Task: estimate the r2SCAN result for cleavage through a sheet of interstitial H in the (111) plane of Ir in Fm-3m (15.63 H per nm² or 1 per primitive cell of the plane, neutral cell, cut between atomic planes 2.22 Å apart, with H on the relaxed surface after cleaving).
Answer: Bader charge of H -0.03 e, shortest H-Ir distance 1.583 Å and height of H above the outermost host atom 1.58 Å